Simulation summary

[PBEsol+DMFT] Rb4RhO5 (I4), N substituting for O (site 1 of 2), 1 in 15: maximum dynamically screened moment of a d shell in the paramagnetic state = 1.730 μ_B, largest equal-time local magnetic moment of any d shell = 2.189 μ_B
[PBEsol+DMFT] MnSn2 (I4/mcm): maximum dynamically screened moment of a d shell in the paramagnetic state = 2.170 μ_B, largest equal-time local magnetic moment of any d shell = 2.750 μ_B
[PBEsol+DMFT] NbOsSb (F-43m), neutral Os vacancy, 24-atom cell: maximum dynamically screened moment of a d shell in the paramagnetic state = 0.197 μ_B, largest equal-time local magnetic moment of any d shell = 1.726 μ_B
[PBEsol+DMFT] MgNi2O5 (C222_1), neutral Mg interstitial, 32-atom supercell: maximum dynamically screened moment of a d shell in the paramagnetic state = 1.621 μ_B, largest equal-time local magnetic moment of any d shell = 1.762 μ_B
[PBEsol+DMFT] CoSb2O6 (P-31m) (remark: not the ground state): maximum dynamically screened moment of a d shell in the paramagnetic state = 2.893 μ_B, largest equal-time local magnetic moment of any d shell = 2.914 μ_B
[PBEsol+DMFT] Ag3Cl16Cr3Rb6Se2 (P1), small pair separation: maximum dynamically screened moment of a d shell in the paramagnetic state = 3.224 μ_B, largest equal-time local magnetic moment of any d shell = 3.402 μ_B
[PBEsol+DMFT] (110)-oriented Fe2MnNi2Pd surface (P4mm), thickness t = 3.7 Å: maximum dynamically screened moment of a d shell in the paramagnetic state = 3.992 μ_B, largest equal-time local magnetic moment of any d shell = 4.065 μ_B
[PBEsol+DMFT] (110)-oriented Al3Co2Nb surface (P4/mmm), thickness t = 4.0 Å: maximum dynamically screened moment of a d shell in the paramagnetic state = 0.368 μ_B, largest equal-time local magnetic moment of any d shell = 1.757 μ_B, quasiparticle mass renormalisation = 1.584
[PBEsol+DMFT] GeNi14V (P4/mmm), neutral Ni vacancy defect (site 2 of 5), 32-atom supercell: maximum dynamically screened moment of a d shell in the paramagnetic state = 0.343 μ_B, largest equal-time local magnetic moment of any d shell = 1.916 μ_B
[PBEsol+DMFT] MnNa2Se4Sn (P-4): maximum dynamically screened moment of a d shell in the paramagnetic state = 4.784 μ_B, largest equal-time local magnetic moment of any d shell = 4.806 μ_B
[PBEsol+DMFT] L12 Pt3Ti (Pm-3m): maximum dynamically screened moment of a d shell in the paramagnetic state = 0.109 μ_B, largest equal-time local magnetic moment of any d shell = 1.555 μ_B
[PBEsol+DMFT] Cr5Pt3 (Cmmm): maximum dynamically screened moment of a d shell in the paramagnetic state = 1.458 μ_B, largest equal-time local magnetic moment of any d shell = 2.553 μ_B